When Zr2TiPtSi4 in Pm is calculated with r²SCAN, the DOS within ~0.2 eV of EF is 0.379 states/eV per atom.
We ran BLYP on WMo5 in P2/m and found that its DOS within ~0.2 eV of EF is 0.613 states/eV per atom.
We ran PBE on zirconium trichloride (ZrCl3) in P63/mcm (remark: doubtful) and found that its DOS within ~0.2 eV of EF is 0.386 states/eV per atom.
We ran AM05 on Ni3Au3InSn in Pmm2 and found that its DOS within ~0.2 eV of EF is 0.863 states/eV per atom, its spin polarisation near the Fermi level is -24.45 % and its largest on-site spin moment is 0.335 μ_B.